Calculated properties

r2SCAN run on non-crystalline InGaZnO4 formed by cooling at 3 kelvin per picosecond, Ga atom (bonded to 4 O; 3.55 Å from the defect) at interstitial H (charge -1; as a hydroxyl; nearest metals Zn at 2.3 Å, Zn at 2.6 Å, Zn at 2.6 Å, In at 2.7 Å and Zn at 2.9 Å) (remark: not checked against measurements; a learned potential made the glass; metals trap two of the electrons, and in HSE06 such forms are almost never as stable as charge +1; includes a lasting rearrangement of the glass; without the cell's charged background, about 0.2 eV higher per unit of positive charge; with the core hole its sign may differ) finished: Ga 1s binding energy shift without final-state effects, relative to the Ga average in the defect-free film = -0.14 eV, initial-state chemical shift of the Ga 1s XPS binding energy from the same atom's defect-free value = -0.22 eV
rev-vdW-DF2 run on single Ni adatom on a WSe2 monolayer (remark: the same calculation in r2SCAN+rVV10 missed its lab check on barriers) finished: Ed (hopping, easiest direction) = 0.951 eV
transition-state theory on optB88-vdW//r²SCAN+rVV10 run on clean W(110) surface, reaction HCOOH → O2CH* + H* (by O-H scission), at a gas pressure of 10 Pa, in a 1.13 nm² simulation cell (remark: r2SCAN+rVV10 missed its lab check on sticking probabilities; with estimated vibrations) finished: log10 of net reaction events per site per second at 150 °C, disregarding competing reactions = 4.5, log10 of net reaction events per site per second at 250 °C, disregarding competing reactions = 4.5, log10 of net reaction events per site per second at 350 °C, disregarding competing reactions = 4.5, log10 of net reaction events per site per second at 450 °C, disregarding competing reactions = 4.5
scalar-relativistic MP2 run on two-atom system of uncharged Ca and Rb in free space, energies in the center-of-mass system, collision at zero impact parameter, lowest state found (remark: not checked against measurements) finished: turning-point distance for a collision energy of 1000 eV = 0.551 Å
scalar-relativistic Hartree-Fock run on two-atom system of uncharged Ar and W in free space, lowest-lying state found, measured from the free-atom dissociation limit (remark: not checked against measurements) finished: interaction energy ΔE_int at 0.3 Å = 7723.1 eV, interaction energy ΔE_int at 0.35 Å = 5162.5 eV, interaction energy ΔE_int at 0.4 Å = 3565.3 eV, interaction energy ΔE_int at 0.45 Å = 2505.6 eV, interaction energy ΔE_int at 0.5 Å = 1797.7 eV, interaction energy ΔE_int at 0.6 Å = 994.8 eV
r2SCAN run on Al (Fm-3m), unsupported Ø 0.66 nm nanowire with [110] axial orientation, made, 6 atoms in one repeat length finished: DOS at EF = 0.596 states/(eV atom)
rev-vdW-DF2//r²SCAN+rVV10 run on Si(100) 2×1 with both atoms of every dimer bearing one F, etch step (*Si)SiF3 + *Ge-F → *Si + *Ge + SiF4(g) (SiF4 leaving, with a neighbour's F; once the site has reacted with 2 F2; Ge in place of one of the site's Si neighbours), 1.18 nm² slab cell (remark: r2SCAN+rVV10 missed its lab check on barriers) finished: kinetic barrier = 0.65 eV, barrier for the reverse step, starting from the adsorbed products = 1.17 eV
BEEF-vdW on rescaled rev-vdW-DF2 geometries run on migration of atomic boron out toward the stepped (321) face of molybdenum, 1.8 at./nm² of B, subsurface-to-surface migration between the most stable sites, starting depth up to 2.15 Å (remark: not checked against measurements) finished: overall energy barrier without zero-point correction = 1.07 eV
PBEsol on r²SCAN+rVV10 geometries run on freestanding HfO2 membrane with (111) faces and 2 cation layers, derived from the monoclinic P21/c polymorph, nothing adsorbed on either face (remark: not checked against measurements) finished: surface energy σ (mean of both faces) = 1.37 J/m^2, total energy relative to the bulk m-phase (P21/c) = 1039.5 meV per cation, absolute vacuum-level difference between the two surfaces = 0.00 eV
PBEsol ΔSCF on r²SCAN+rVV10 geometries run on bare (010) surface of NiSi (space group Pnma, b < a and b < c), surface Ni atom (bonded to 5 Si, and to As of the adsorbate; 0.1 Å below the adsorbate-free surface's top heavy atom) beside reacted AsH3 (split into AsH (on Ni and Si) and 2 × H (on Si)), adsorbate coverage of 0.89 per nm² (remark: its lab check passed, but had no case like this; the thin slab distorts; the surface is metastable, as it has a lower form; its calibration, in a metal, may not carry over; other products may be lower) finished: Ni 2p3/2 core-level binding energy (CLBE, Fermi-level reference, aligned to one measured peak) = 853.12 eV
rev-vdW-DF2//r²SCAN+rVV10 run on amorphous SiO2 with 4.1×10¹⁴ OH/cm², reaction O-H* + AlMe2(OiPr) → O-AlMe2* + iPrOH (AlMe2(OiPr) = isopropoxodimethylaluminium) at a full inhibitor layer of (dimethylamino)trimethylsilane (bound by SiMe3(NMe2) + H* → SiC3H9* + C2H7N; 2.8 per nm²), less one molecule per cell,, in-plane cell area 1.45 nm² (remark: not checked against measurements; one patch of a glass that a learned potential made; the slab has a lower form) finished: E(adsorbed products) − E(separated reactants) = -1.25 eV, reaction energy to the fully separated products, referenced to the separated reactants = -0.67 eV
r²SCAN+rVV10 run on clean Ru(0001) surface, reaction Ru(EtCp)(dmpd) → C14H19Ru* + H* (by C-H scission; Ru(EtCp)(dmpd) = (2,4-dimethylpentadienyl)(ethylcyclopentadienyl)ruthenium) at a full inhibitor layer of aniline (bound by aniline → C6H6N* + ½ H2; 1.9 per nm²), in-plane cell area 1.57 nm² finished: qB(reacting Ru, TS) from Bader charge analysis = 0.07 e, qB(reacting C, TS) from Bader charge analysis = -0.23 e, qB(reacting H, TS) from Bader charge analysis = 0.00 e